| Compound | Case | Theory | Remark | N_contacts/A for Ti(film)–Al(electrode) [per nm²] | Smallest interatomic separation between film-side Ti and electrode-side Al [Å] | Average length of interfacial contacts between Ti atoms of the film and Al atoms of the electrode [Å] |
|---|---|---|---|---|---|---|
| short-circuited CoAl/BaTiO3/CoAl (001) heterostructure with Co-terminated CoAl and with BaTiO3 in the tetragonal P4mm phase | 16 cation planes thick, ending in TiO2 below and BaO above, CsCl-type CoAl strained to fit the film, abrupt single-domain model, polarized away from the top interface, at the interface that the polarization points toward | r2SCAN+rVV10 | not checked against measurements | 6.4 | 3.10 | 3.10 |